r2SCAN run on InGaZnO4 (IGZO) (P2/m), tin-tungsten pair (Sn_In–W_In), an ordered alloy (remark: at or just beyond a band edge in HSE06) finished: (2+/+) charge transition level above the VBM = 2.08 eV
r2SCAN run on alpha-quartz silicon dioxide (P3_221), fluorine-vacancy pair (F_O–V_Si) (remark: F_O–v_Si(-3) may not be converged) finished: (2−/3−) charge transition level above the VBM = 4.04 eV